{"compound": "Ni2Pt2GeSi3", "space_group": "Pm, monoclinic", "method": "PET-OMat-S (machine-learned potential)", "volume [Å3/atom]": 14.1}